Computed values

Crystal & Symmetry & Case & Functional & Result \\
\hline
M'-YTaO4 & P2/c & - & r2SCAN & Fröhlich effective mass for holes 2.4 m₀; m$_{e}$* (Fröhlich model) 1.9 m₀ \\
Sc$_{3}$AlO$_{6}$ & Cmc2$_{1}$ & - & r2SCAN & vibrational frequency with the highest IR intensity 290 cm^-1; intensity of the strongest IR band 975 km/mol; total infrared absorption intensity 9564 km/mol; wavenumber of the highest-lying longitudinal polar phonon 848 cm^-1 \\
Cs$_{3}$ZnH$_{5}$ & I4/mcm & holes & HSE06+SOC & (S²σ/τ)_max at T = 300 K 3.5 ×10¹⁰ W/(m K² s); (S²σ/τ)_max at T = 600 K 9.4 ×10¹⁰ W/(m K² s); (S²σ/τ)_max at T = 900 K 16 ×10¹⁰ W/(m K² s) \\
Mg3PN & P4/mbm & - & HSE06 & clamped-ion dielectric permittivity ε(∞) 7.64; index of refraction (n) 2.76; birefringence Δn 0.013; normal-incidence reflectance below the band gap 0.220; electronic polarizability 11.8 Å³ per formula unit \\